## NbMo11Al4 (Amm2), Cd substitutional on Al (Cd_Al) (next to 11 Mo and 1 Nb), on 1 of 8 sublattice sites
DFT-HSE06 results
electronic density of states near the Fermi level (within about 0.4 eV): 0.305 states/eV per atom

## Sr3Mg3In8 (Immm)
optB88-vdW results
electronic density of states near the Fermi level (within about 0.4 eV): 0.358 states/eV per atom